DFT results

According to MACE-MPA-0 (machine-learned potential), a neutral O vacancy defect in sodium hydroxide (Pbcm) (24-site supercell, all Δμ = 0 relative to the elemental phases) has an E_form of 4.1 eV.
According to rVV10, a sheet of NbWTe4 (Cm) (1 layer) has an average nearest-neighbor distance of 2.783 Å, a thickness between the outermost atoms of 3.874 Å, a lattice parameter along the a axis of 3.640 Å and a unit-cell edge length b of 6.308 Å.
At the PET-OMat-S (machine-learned potential) level, a neutral Ti vacancy defect in TiMo3N4 (P63/mmc) (32-site supercell, all Δμ = 0 relative to the elemental phases) shows an E_form of 4.2 eV.
According to GGA-PBE, the (110) surface of TiTaGe2Si2 (F222) (8.4 Å film) has a density of states within about 0.2 eV of the Fermi energy of 0.601 states/eV per atom.
According to PET-OMAD-S (machine-learned potential), Mo incorporated on the Ti sublattice in TiCoNiSi3 (R3m) (biaxially strained by -1% in the ordered crystal's own (0001) plane, 1 out of 4) has a ΔE_sub of 0.8 eV.
At the MS2 level, C54 titanium digermanide(100) (Fddd) (3.7-Å-thick slab) (remark: doubtful: it includes the strain energy of another functional's geometry) shows a specific surface energy of 1.7 J/m².
At the r2SCAN+rVV10 level, WHf3Se8 (Pmm2) shows a lattice parameter along the a axis of 3.548 Å, a unit-cell edge length b of 13.01 Å and a cell parameter along the c axis of 6.219 Å.
According to GGA-PBE, PbSnS2 (R-3m) has an atomic volume of 26 Å³ per atom.
According to MACE-MPA-0 (machine-learned potential), TaRuCoAl (P4mm) (remark: without LO-TO splitting) has a highest-frequency Γ mode without LO–TO splitting of 338 cm^-1.
According to GGA-PBEsol, the (11-20) surface plane of millerite (nickel(II) sulfide) (R3m) (9.4-Å-thick slab) has an average nearest-neighbor distance of 2.181 Å, a film thickness measured between the outermost atomic centers of 8.055 Å and a min. internuclear distance of 2.161 Å.
According to PBE+D3(BJ), ordered Na0.5Li0.5BaCa2N (Amm2) (remark: doubtful: it includes the strain energy of another functional's geometry) has a mixing energy relative to NaLiBa6N2 and NaLiCa6N2 in the P-6m2 structure of 17.36 meV atom⁻¹.
At the LDA level, a 2D slab of ordered W0.5Mo0.5S1.5Se0.5 (Pm) (2-layer-thick film) (remark: doubtful) shows an IP of 5.9 eV.
At the PBE+D3(BJ) level, bismuth oxytelluride(101) (I4/mmm) (11.5-Å-thick slab) shows an IP of 4.0 eV.
At the GGA-PBEsol level, a neutral In vacancy in InGa2P3 (I-4m2) (30-atom cell) shows a net spin magnetisation per cell of 1.06 μ_B and a highest spin moment of any atom of 0.082 μ_B.
According to r²SCAN, CuAu-I Ga0.5Al0.5As has an atomic volume of 23 Å³ per atom.
At the GGA-PBEsol level, PtPdSi2(100) (Pmn21) (3.6-Å-thick slab) shows a specific surface energy of 1.4 J/m².
According to GGA-PBE, a neutral C vacancy defect in Si3C (P-4m2) (supercell size: 32 atoms, chemical potential limit: Si-rich) has an E_form of 2.1 eV.
According to GGA-PBEsol, ordered Si0.5Ge0.5 (Cm) has a lattice parameter along the a axis of 10.93 Å, a unit-cell edge length b of 3.919 Å and a cell parameter along the c axis of 12.94 Å.
According to GGA-PBE, TiNb2CN2 (I4mm) has a density of states within about 0.4 eV of the Fermi energy of 0.417 states/eV per atom.
According to r²SCAN, Cd3Se2Te (P-3m1) has a lattice parameter along the a axis of 4.108 Å and a cell parameter along the c axis of 10.15 Å.
According to r²SCAN, ScGaAl2P4(110) (P4/mmm) (7.7-Å-thick slab) has a work function of 4.7 eV.
According to r²SCAN, ordered Hf0.5Zr0.5SnSi2O8 (P-4m2) (remark: doubtful: it includes the strain energy of another functional's geometry) has an enthalpy of formation of -2.9 eV/atom.
At the PBE+D3(BJ) level, a 2D slab of CdSnS2 (R3m) (2-layer-thick film) shows a cleavage energy Ecl of 0.4 J/m².
At the HSE level, ordered Ba0.5Sr0.5TiO3 (Fm-3m) shows a calculated energy gap of 3.2 eV. Measurements on Ba0.5Sr0.5TiO3 (alloy, Pm-3m) find an optical gap of 3.96 eV (film).
According to PET-MAD-S 1.6 (machine-learned potential), Zn incorporated on the Al sublattice (site 2 of 4) in Nb3Al8 (C2/m) (1 out of 24) has a ΔE_sub of 0.5 eV.
According to LDA, a neutral native Cu interstitial in chalcopyrite copper gallium diselenide (I-42d) (32 atoms per supercell) has a greatest distance moved by any host atom of 0.234 Å.
According to GGA-PBEsol, a neutral In-on-As antisite (next to 4 In) in In2GaPAs2 (P3m1) (24-atom cell, from the pure elements) (remark: doubtful) has an E_form of 1.7 eV.
According to rev-vdW-DF2, a sheet of Sn2SSe3 (P21/m) (2 layers) has an EA of 5.5 eV.
At the PBE0 level, neutral antisite Ga on the As sublattice (site 2 of 2) in ordered Al1.5Ga1.5As2Bi (Cm) (48 atoms per supercell) (remark: doubtful) shows a calculated widest gap in the density of states around EF of 0.667 eV.
According to BKS (force field), the (001) surface of moganite (SiO2) (C2/c) (3.4 Å film) (remark: doubtful) has a specific surface energy of 1.9 J/m². Experiment gives SiO2 (phase not stated) a mean surface energy of 0.307 J/m² (silica).
According to GGA-PBEsol, the (010) surface of NaLiH4N2 (Fdd2) (10.5 Å film) has a specific surface energy of 0.2 J/m².
At the vdW-DF-C09 level, AgAl3(010) (R-3m) (5.8-Å-thick slab) (remark: doubtful: it includes the strain energy of another functional's geometry) shows a specific surface energy of 1.3 J/m².